Crystal & Symmetry & Method & Remark & ΔH_f [eV/atom] & experiment \\
\hline
AuBaNaSe2 & P2/c & AM05 & doubtful: it includes the strain energy of another functional's geometry & -1.17 & - \\
SrCuBr4 & I4/mcm & hybrid DFT (HSE06) & - & -1.39 & - \\
Mo2N4TaW & Amm2 & PET-OMat-S (machine-learned potential) & - & -0.58 & - \\
Mg3Cd3Zn4Sn2 & I4/mmm & BEEF-vdW & - & 0.00 & - \\
CaI2 & P-62m & DFT (r2SCAN) & - & -1.84 & CaI2 (CdI2 type, P-3m1): formation enthalpy -127.8 kcal/mol, or -1.847 eV/atom (298 K) \\
Cl2NbTe2 & C2/m & DFT (LDA) & doubtful: it includes the strain energy of another functional's geometry & -0.84 & - \\
BaSrI4 & R-3m & DFT (PBEsol) & - & -1.95 & - \\
Nb2SeS3 & P-3m1 & rev-vdW-DF2 & doubtful: it includes the strain energy of another functional's geometry & -1.10 & - \\
Rb2SnTe4Zn & I-42m & DFT (PBEsol) & - & -0.61 & - \\
Mn4SSeTe3Zn & Cm & DFT (PBEsol) & not the ground state & -0.09 & - \\
InZn3 & P6_3/mmc & PET-OMat-S (machine-learned potential) & - & 0.08 & - \\
SbPTeSe2 & Cm & vdW-DF3-opt2 & doubtful: it includes the strain energy of another functional's geometry & -0.04 & - \\
Ta4C3O & Pm-3m & TPSS & doubtful: it includes the strain energy of another functional's geometry & -0.81 & - \\
AlAu2 & I4/mcm & SevenNet-0 (machine-learned potential) & - & -0.32 & AlAu2 (γ): formation enthalpy -104.7 kJ/mol \\
K2HOCl & P21/m & PBEsol+D3(BJ) & doubtful: it includes the strain energy of another functional's geometry & -1.71 & - \\
BiNY2 & P4/nmm & PET-OMAD-S (machine-learned potential) & - & -1.41 & - \\
V2Ni4Al3Ga3 & I4/mmm & DFT (r2SCAN) & - & -0.44 & - \\
WGeSi & C2/m & DFT (LDA) & doubtful: it includes the strain energy of another functional's geometry & -0.20 & - \\
Au3Hg2In3Te8 & P-4 & hybrid DFT (HSE06) & - & -0.32 & - \\
ZrAuZn2 & P4/mmm & LAK & - & -0.27 & - \\
C4HfNbTa2 & Pmmm & DFT (LDA) & doubtful: it includes the strain energy of another functional's geometry & -0.78 & - \\
ordered Mg0.5Hg0.5Te & P3m1 & MS-PBEl & - & -0.57 & - \\
BaCuInZn & R3m & TM & doubtful: it includes the strain energy of another functional's geometry & -0.13 & - \\
HSSc & P-6m2 & DFT (r2SCAN) & - & -1.57 & - \\
CuLaSe3Sr & P2_1/m & DFT (r2SCAN) & - & -1.81 & - \\
CuNi3Ti4 & Pmmm & PET-OMat-S (machine-learned potential) & - & -0.28 & - \\
La2PTe & R-3m & DFT (PBEsol) & - & -1.66 & - \\
AuGeP & P3m1 & RPA@r2SCAN & doubtful: it includes the strain energy of another functional's geometry & 0.20 & - \\
B2Co2Nb & I4/mmm & DFT (PBEsol) & - & -0.62 & - \\
Hg2MgSSe2 & Cmc2_1 & TM & doubtful: it includes the strain energy of another functional's geometry & -0.52 & - \\
Cl6Ge2Pb & C2/m & DFT (PBEsol) & - & -0.92 & - \\
CdHgSe3Zn & Imm2 & DFT (PBEsol) & - & -0.47 & - \\